Computed values

1. Cu2NiPd4 in C2/m: EAM (force field) atomic volume 14 Å³/atom
2. (11-20) AgCu2 surface in P-3m1, 6.7 Å thick: DFT-HSE06 average DOS within approximately ±0.2 eV of the Fermi level 0.217 states/eV per atom
3. MnCo2NiPt4 in Fmm2: MACE-MPA-0 (machine-learned potential) bulk modulus B0 205 GPa
4. Rh3Co7 in Amm2, (110) surface, 5.8 Å film: DFT-HSE06 average DOS within approximately ±0.2 eV of the Fermi level 0.267 states/eV per atom, spin polarisation near the Fermi level -18.37 %, maximum local spin moment 2.267 μB
5. 2H-MoSe2 in P63/mmc: PBEsol+DMFT largest screened d-shell local moment in the paramagnetic phase 0.000 μB, maximum instantaneous local moment of a d shell 1.756 μB
6. cubic titanium disulphide, Ta atom occupying a Ti lattice site, 1-in-16 replacement: DFT (LDA) (remark: doubtful: it includes the strain energy of another functional's geometry) energy of substitution 0.5 eV
7. Ta2W in P-3m1, (10-10) surface, 7.9 Å film: DFT-HSE06 average DOS within approximately ±0.2 eV of the Fermi level 0.935 states/eV per atom
8. (100) YbMn2Ge2 surface in I4/mmm, 7.8 Å thick: DFT-PBEsol surface formation energy 1.8 J m⁻²